First-principles data

We ran r²SCAN+rVV10 on the band of the O-H stretch of hydrogen-bonded OH bonded to Si (the lower in wavenumber of 2 such; one mode per cell) at the reacting site after the step Hf-O-H* + GaMe3 → Hf-O-GaMe2* + CH4 (earlier: HfCl4 binds at O-H and loses Cl as HCl, then H2O replaces the grafted group's Cl with OH, releasing HCl (three times)) on (101)-oriented alpha-cristobalite SiO2 with 4.9 Q3 Si-OH surface sites per nm² (A_cell = 1.6 nm²) (remark: not checked against measurements; the product may have lower forms) and found that its infrared intensity (per cell, field normal to the surface) is 410 km/mol.